## PtPd3Ga4 (R3), neutral Pd-on-Pt antisite, 32-atom cell
r2SCAN results
mean outward shift of the defect site's first shell of neighbours: -0.006 Å
largest shift of a host atom: 0.019 Å

## Mg3Cd4S6Se (Cm), neutral vacant cadmium site (VCd) (site 4 of 4), 28 atoms per supercell
r2SCAN results
mean outward shift of the defect site's first shell of neighbours: 0.035 Å
largest shift of a host atom: 0.260 Å

## ordered PbS0.25Se0.75 (Imm2), neutral antisite lead on the selenium sublattice (PbSe) (site 2 of 2), 32 atoms per supercell
PBEsol results
mean outward shift of the defect site's first shell of neighbours: 0.069 Å
largest shift of a host atom: 0.117 Å

## Ba2Pd6SnSb (C2/m), neutral Ba vacancy, 30-atom cell
r2SCAN results
mean outward shift of the defect site's first shell of neighbours: -0.002 Å
largest shift of a host atom: 0.136 Å

## ordered Sc0.25In0.25Al0.5N (P3m1), neutral vacant nitrogen site (VN) (next to 3 Al and 1 In), 32 atoms per supercell
r2SCAN results
mean outward shift of the defect site's first shell of neighbours: -0.003 Å
largest shift of a host atom: 0.336 Å

## Sn3Si4 (C2/m), neutral vacant silicon site (VSi) (site 2 of 4), 42 atoms per supercell
r2SCAN results
mean outward shift of the defect site's first shell of neighbours: -0.388 Å
largest shift of a host atom: 0.596 Å

## ordered Cd0.75Zn0.25S0.25Se0.75 (Pm), neutral vacant zinc site (VZn), 32 atoms per supercell
r2SCAN results
mean outward shift of the defect site's first shell of neighbours: 0.055 Å
largest shift of a host atom: 0.245 Å

## MgLaRu (P31m), neutral vacant lanthanum site (VLa), 27 atoms per supercell
r2SCAN results
mean outward shift of the defect site's first shell of neighbours: -0.015 Å
largest shift of a host atom: 0.719 Å